formula	functional	remark	E_ads(step foot) relative to the gas-phase atom (negative = exothermic) [eV]
single adatom of Pd at a step of type A (square microfacet) on Ir(111)	DFT (PBEsol)	the same calculation in r2SCAN+rVV10 missed its lab check on metal adatoms	-4.996
single Co adatom at a close-packed step on vicinal Pd(100)	r2SCAN+rVV10	this method missed its lab check on metal adatoms; the slab's magnetism may be an artefact	-4.668
isolated Fe(ads) at step B (triangular microfacet) of Au(111)	r2SCAN+rVV10	this method missed its lab check on metal adatoms	-3.995
a single Mg adatom at a close-packed step of Pt(100)	DFT (PBEsol)	the same calculation in r2SCAN+rVV10 missed its lab check on metal adatoms	-4.164
a single Cu adatom at an A step (with a square microfacet) of Zn(0001)	r2SCAN+rVV10	this method missed its lab check on metal adatoms; the adatom is metastable, as it's lower once it enters or rearranges the surface	-3.581